First-principles data

## indium zinc oxide (amorphous, 1 In per 2 Zn), O atom (bonded to 1 In and 3 Zn; 3.32 Å from the defect) at an O vacancy holding two H (charge +2; as one H on metal and a hydroxyl; the missing O was bonded to 2 In and 2 Zn; nearest metals Zn at 1.9 Å, In at 2.4 Å, Zn at 2.7 Å, In at 2.7 Å and Zn at 3.1 Å)
HSE06 on r2SCAN geometries results
remark: such values missed their lab check; a learned potential made the glass
oxygen-17 quadrupolar coupling C_Q: -2.67 MHz

## CH3 on the Si-terminated TiSi2(111) slab (Strukturbericht C54, initial F adatom density 15.4 per nm²), surface cell area 1.36 nm²
rev-vdW-DF2 results
remark: the surface itself rearranges; the layer rearranges into a higher form than its reference, and a lower one may exist; the layer has a lower arrangement that the search missed; may include a further rebuilding of the surface
nearest surface Si distance from adsorbate C: 1.85 Å
C-H bond length of the adsorbed species: 1.10 Å

## a-In–Ga–Zn–O with cation ratio In:Ga:Zn = 5:1:3, Zn atom (with a share of the trapped electrons; neighbours O at 2.01, 2.03 and 2.04 Å; nearest metal Zn at 2.66 Å; 1.55 Å from the defect) at an O vacancy (charge 0; the missing O was bonded to 2 In and 2 Zn; nearest metals Zn at 1.6 Å, Zn at 1.7 Å, In at 2.0 Å, In at 2.3 Å and Ga at 3.3 Å)
r2SCAN ΔSCF results
remark: not checked against measurements; a learned potential made the glass; the structure isn't a minimum in HSE06
Zn 2p core-level shift (CLS) from the mean Zn binding energy in the pristine film: 0.48 eV

## C (Fd-3m), Fe on C's site, in its lowest form at each charge
r²SCAN results
isotropic elastic dipole in charge state 0 (positive for lattice expansion): 22.4 eV

## molybdenum silicide MoSi2 (#139), point defect Si_Mo
r2SCAN + dilute-defect thermodynamics results
remark: not checked against measurements; may not be converged with the cell's size
effective formation energy at 300 °C in the stoichiometric crystal: 4.02 eV
E_f^eff (300 °C, 0.2 at.% excess Mo): 9.33 eV
E_f^eff (300 °C, 0.2 at.% excess Si): 0.43 eV

## a-In–Ga–Zn–O with cation ratio In:Ga:Zn = 1:4:1, Zn atom (bonded to 4 O; 3.84 Å from the defect) at an O vacancy with one H 2.0 Å away (charge -1; as H on metal; the missing O was bonded to 1 In and 2 Ga; the metals nearest to the vacant site are Ga at 1.5 Å, In at 1.6 Å, Ga at 2.3 Å, Ga at 3.3 Å and Zn at 3.6 Å)
LAK on r2SCAN geometries results
remark: such values missed their lab check; a learned potential made the glass; metals trap two of the electrons, and in HSE06 such forms are almost never as stable as charge +1
zinc-67 quadrupolar coupling C_Q: 29.9 MHz

## amorphous InGaZnO4, H atom (neighbours Zn at 1.78 Å (which has 3 O), In at 1.92 Å (5 O); nearest O at 2.59 and 2.71 Å) at an O vacancy holding one H (charge 0; as H on metal; the missing O was bonded to 1 In, 1 Ga and 2 Zn; nearest metals Ga at 2.0 Å, Zn at 2.2 Å, In at 2.3 Å, Zn at 2.4 Å and In at 3.5 Å)
r²SCAN results
remark: not checked against measurements; a learned potential made the glass; it may ionize in a larger cell; this form is never the stable one in HSE06
¹H isotropic hyperfine coupling constant: 69.9 MHz
weakest principal hyperfine coupling to the hydrogen-1 nucleus: 65.4 MHz
¹H A-tensor principal value (middle by absolute value): 66.1 MHz
strongest principal hyperfine coupling to the hydrogen-1 nucleus: 78.0 MHz

## Rh(111) (clean surface), W atom (in Cl3W; bonded to 3 Cl, and to 4 Rh of the surface) of the adsorbed product of the step WCl4* → WCl3* + Cl* (earlier: WCl5 dissociates at its bond to Cl), coverage 1.01 × 10¹⁴ cm⁻²
RPBE ΔSCF on r2SCAN+rVV10 geometries results
remark: its lab check passed, but had no case like this; its calibration, in a metal, may not carry over; the product may have lower forms; less sure for a transition metal in a compound
W 4f7/2 core-level binding energy relative to EF (calibrated against one experimental peak): 32.32 eV

## near-interface P_Si–H complex in SiO2/Si(001) model 3, z = 7.7 Å into Si, with z = 0 at interface 1
HSE06 results
remark: one site in one model; the passivant doesn't stay bonded at the defect; its depth differs with its charge; not checked against measurements
Eb vs. free H atom (EF = EV of Si, positive if bound): 1.08 eV

## cluster of 6 Mg atoms on adsorbate-free Ge(100) in the p(2×2) buckled-dimer reconstruction, lowest-energy 3D or upright configuration
r2SCAN+rVV10 results
remark: may include a change of the surface itself; an atom lies within the surface
r_min(Mg-Mg) within the cluster: 2.85 Å
shortest adsorbate–Ge(surface) distance: 2.60 Å
Hirshfeld net spin population N↑ − N↓ of the cluster: 0.0 μB
adhesion energy relative to the free cluster frozen in its supported geometry (positive = bound): 9.92 eV

## titanium aluminum carbide Ti2AlC (#194), point defect Zn_Ti
PBEsol on r2SCAN geometries results
remark: not checked against measurements
defect formation energy of dissolved Zn, chemical potentials fixed by bulk Zn and bulk Ti: 3.17 eV

## TiN(111), with a full layer of NH in the places of the next N, etch step *NH + HF(g) → F (on 1 Ti) + *NH-H (HF splitting its H-F bond), 0.93 nm² cell
RPBE//r2SCAN+rVV10 results
remark: not checked against measurements; a surface atom is also pulled from its site
E(product) − E(separated reactants): -0.36 eV

## HfO2 (polar orthorhombic, No. 29) doped with Sc and P on 6.25% and 6.25% of the cation sites respectively, fully relaxed, one Hf28Sc2P2O64 SQS, lowest unconstrained polarization switching pathway found for 32 f.u.
HSE06 on r2SCAN+rVV10 geometries results
theoretical electronic band gap (at the transition state): 5.7 eV

## α-cristobalite SiO2(101) slab bearing 4.9 single silanols (≡Si-OH) per square nanometer of surface, band of the C-C stretch of CH bonded to two C and Ru (the lower in wavenumber of 2 such; one mode per cell) at the reacting site before the step O-Ru(C5H5)* + HCOOH → O-Ru(O2CH)* + CpH (earlier: RuCp2 binds at O-H and loses Cp as CpH), cell area 1.6 nm²
PBEsol results
remark: not checked against measurements
out-of-plane IR intensity per cell: 7.0 km/mol

## amorphous Al2O3 with 7.2 OH groups/nm², C atom (in a molecule with no bond to the surface; bonded to 3 H and C; one of 4 alike) of intact adsorbed SiH3(NiPr2), coverage 0.90 × 10¹⁴ cm⁻²
r2SCAN ΔSCF on r2SCAN+rVV10 geometries results
remark: its lab check passed, but had no case like this; one small patch, and a learned potential made the glass; the surface is metastable, as it has a lower form
C 1s core-level binding energy (CLBE, from the surface's pre-adsorption vacuum level, aligned to one measured peak): 290.09 eV

## O vacancy in the interfacial region of orthorhombic Hf0.5Zr0.5O2(100) on amorphous Al2O3, at a depth of 2.3 Å in amorphous Al2O3 from interface 1, 3-fold coordinated by Al
TASK results
remark: one site in one model; shallow levels aren't counted; a lower structure may be missing
most stable charge state for EF at the valence band maximum of orthorhombic Hf0.5Zr0.5O2: 2 e
preferred charge state with EF at the bottom of the conduction band of orthorhombic Hf0.5Zr0.5O2: 0.00 e